First-principles data

Task: estimate the DFT-r2SCAN result for C_{As} (site 3 of 4) in InGa2Al3As6 (space group R3, rhombohedral) (1/24 substitution).
Answer: cell parameter a 6.950 Å, lattice parameter c 19.82 Å, mean dopant-site bond length (CN = 4) 2.022 Å and relative change in mean atomic volume -2.727 %

Task: estimate the DFT-PBEsol result for Pb_{Mg} in Mg3Y3Au2Al (space group P31m, trigonal) (1/9 substitution).
Answer: density of states within about 0.4 eV of the Fermi energy 0.539 states/eV per atom

Task: estimate the CAM-B3LYP result for Nb_{W} in CaWO4 (space group I41/amd, tetragonal) (1/6 substitution).
Answer: calculated maximum gap around the Fermi energy 5.349 eV, calculated energy gap between occupied and unoccupied states 3.374 eV, net spin magnetization integrated over the cell 1 Bohr magnetons and maximum site-projected spin moment 0.264 Bohr magnetons

Q: What does DFT-HSE06 give for Pb substituting for In (site 1 of 5) in Cu11In9 (space group P2/m) (1 in 18) (remark: doubtful)?
A: The energy of substitution is 0.72 eV.

Task: estimate the DFT-PBEsol result for TiAu3Zn2 (space group P4/mmm, tetragonal).
Answer: bulk modulus 144 GPa

Q: What does DFT-HSE06 give for neutral Cr_{Ti} in Ti2Cr2CN3 (space group R-3m, rhombohedral) (32-atom cell, chemical potentials of the pure elements) (remark: doubtful: it includes the strain energy of another functional's geometry)?
A: The energy of formation is 2.17 eV.

Q: What does DFT-r2SCAN give for a neutral F vacancy in PbCo2F6 (space group P-31m) (27-atom cell)?
A: The net spin magnetization integrated over the cell is 17 Bohr magnetons and the maximum site-projected spin moment is 2.766 Bohr magnetons.

Q: What does DFT-r2SCAN give for RbMgAuTe2 (space group Cmme, orthorhombic)?
A: The formation enthalpy is -0.89 eV per atom.

Q: What does DFT-r2SCAN give for Ba_{Sr} in Sr2RuAlO6 (space group Fm-3m, cubic) (1/8 substitution) (remark: not the ground state)?
A: The cell parameter a is 7.731 Å, the mean dopant-site bond length (CN = 12) is 2.771 Å and the relative change in mean atomic volume is 0.954 %.

Task: estimate the MACE-MPA-0 (machine-learned potential) result for IrCoPbO6 (space group P-31m).
Answer: mean atomic volume 12.3 A^3/atom

Q: What does DFT-r2SCAN give for neutral C_{i} in Sr3LaPt8 (space group Cm, monoclinic) (36 atoms per supercell)?
A: The density of states within about 0.4 eV of the Fermi energy is 0.480 states/eV per atom.

Q: What does DFT-HSE06 give for CuGe2P3 (space group Imm2, orthorhombic)?
A: The density of states within about 0.4 eV of the Fermi energy is 0.024 states/eV per atom.